Simulation summary

HfCo5Al4 (P4/mmm, tetragonal)
functional: r²SCAN
resistivity–mean free path product along the worst axis: 29.5 ×10⁻¹⁶ Ω m²